rhombohedral AuVS2 (space group R-3m), pressurized to 10 GPa by PBEsol+DMFT → calculated band gap Eg 0.00 eV